DFT results

compound & space group & functional & result \\
\hline
MgTi5Ga3 & P63/mcm & DFT (r2SCAN) & avg. Bader vol. (Mg) 6.2 Å3; avg. Bader vol. (Ti) 13.0 Å3; avg. Bader vol. (Ga) 25.0 Å3 \\
EuH2P2O7 & C2/c & r2SCAN+U & mean combined spin moment of each Eu atom and the polarization it induces 7 Bohr magnetons \\
AgCrO$_{8}$P$_{2}$ & P$\bar{1}$ & r2SCAN+U & single-crystal elastic constant C45 -7.0 GPa; single-crystal elastic constant C46 -14.1 GPa; single-crystal elastic constant C56 5.8 GPa \\
Ca2MgRh4P3 & P-4m2 & DFT (r2SCAN) & formation energy per atom -1.0 eV/atom \\
K$_{2}$NpTe$_{4}$Y & P2/m & r2SCAN+rVV10 shifted to the HSE06 gap & index of refraction at 589 nm almost perpendicular to the ab-plane 2.59; RI at 589 nm (vibration direction 6° from a) 3.02; b-axis refractive index at 589 nm 3.16 \\
MnO$_{6}$Ra$_{2}$U & Fm$\bar{3}$m & r2SCAN+U shifted to the HSE06 gap & direct-transition absorption coefficient α(589 nm) 0.00 per μm; limiting efficiency of a 0.5-micrometre-thick solar cell based on the direct absorption spectrum 1.2 % \\
C$_{15}$H$_{19}$IN$_{2}$O$_{4}$S$_{2}$ & P1 & r2SCAN+rVV10 & formation energy per atom -0.2 eV/atom \\
Cl$_{4}$CsSnTl & I4mm & r2SCAN+rVV10 & effective hole mass parallel to the ab plane 0.18 m0 \\
Mg$_{2}$Pd$_{3}$Si$_{2}$ & R3m & DFT (r2SCAN) & worst-axis ρ$_{0λ}$ 14.8 ×10⁻¹⁶ Ω m² \\
As$_{2}$BaNi$_{4}$ & R$\bar{3}$m & DFT (r2SCAN) & R at λ = 450 nm 42 %; R at λ = 550 nm 45 %; R at λ = 633 nm 55 %; R at λ = 650 nm 56 % \\
Mg$_{9}$Sc$_{2}$Sr & R$\bar{3}$m & DFT (r2SCAN) & net magnetic moment μ 0.1 μB per atom \\
F$_{6}$Fe$_{4}$O & P4$_{2}$/nmc & r2SCAN+U & electron density-of-states effective mass 0.49 m0; effective density of states at the conduction band edge at 300 K 8.7e+18 cm^-3; splitting between the lowest CB and the next like-spin CB 0.60 eV; valence-band density-of-states effective mass 36 m0; N$_{v}$ at 300 K 5.3e+21 cm^-3; energy separation to the next valence band of the same spin 0.00 eV \\
Cs3W2OCl10 & I4/mmm & r2SCAN+U+rVV10 & closest W–O contact distance 1.86 Å; closest W–Cl contact distance 2.39 Å; closest Cs–Cl contact distance 3.47 Å \\
Cl$_{2}$Cs$_{2}$I$_{4}$Pu & C2/m & r2SCAN+U & formation energy per atom -1.7 eV/atom \\
MgZnIn2 & P4/mmm & DFT (r2SCAN) & real dielectric function ε$_{1}$(633 nm) -41; imaginary dielectric function ε$_{2}$(633 nm) 17 \\
AuSe$_{2}$SrTeY & Cmcm & r2SCAN+rVV10 & electron density-of-states effective mass 1.4 m0; effective density of states at the conduction band edge at 300 K 4e+19 cm^-3; gap to the next-higher conduction band 0.00 eV; effective mass of a hole (m*$_{h}$) 0.51 m0; valence-band density-of-states effective mass 1.0 m0; N$_{v}$ at 300 K 2.5e+19 cm^-3 \\